DFT results

Compound & Case & Theory & Remark & ¹⁷O C_Q [MHz] & Asymmetry parameter η of the electric field gradient tensor \\
\hline
amorphous InGaZnO4 of low density (5.24 g/cm³) & O atom (bonded to 4 In; 3.60 Å from the defect) at an O vacancy (charge +2; the missing O was bonded to 1 In and 2 Ga; nearest metals Ga at 1.9 Å, Ga at 2.2 Å, In at 2.7 Å, Ga at 3.2 Å and Zn at 3.5 Å) & r2SCAN & such values missed their lab check; a learned potential made the glass & 0.92 & 0.75 \\